DFT results

crystal; space group; case; functional; result
silver aluminate; No. 33; at a pressure of 8 GPa; optB88-vdW; enthalpy with the I4mm phase taken as zero -740.9 meV atom⁻¹
GaBP₂; No. 160; -0.8% equibiaxial strain in (0001); PBE; m_e* 0.32 m0